[WC] ordered Ba0.5Sr0.5TaO3 [P4/mmm]: N(E) within ~0.2 eV of EF = 0.244 states/eV per atom
[r2SCAN+rVV10] Ni2Co7 [Immm], fixed Ni2Cu7 cell: N(E) within ~0.2 eV of EF = 0.828 states/eV per atom, spin polarisation of the electronic states near the Fermi level = -68.54 %, largest single-site spin moment (m_max) = 2.011 μ_B